{"formula": "substitutional N_O defect at the (010) 180° domain wall of Pca2_1 ZrO₂", "case": "with the tetragonal pattern kept and the polar layers in register, charge -1, defect at (0.25, 0.25, 0.25) of the non-polar parent's cell, 4-fold O site, one defect per 54 Å² of wall, wall moving with oxygen staying in its cation tetrahedron", "xc": "r2SCAN+rVV10", "remark": "not checked against measurements; uncorrected for its images' field, which can attract the wall", "easier-direction activation barrier for a domain-wall step across the defect [eV]": 0.275, "energy barrier for the domain wall to step through the defect in the harder direction [eV]": 0.276, "overall barrier to wall passage through the defect, lower-barrier direction [eV]": 0.318, "overall energy barrier for the domain wall to pass the defect, harder direction [eV]": 0.320}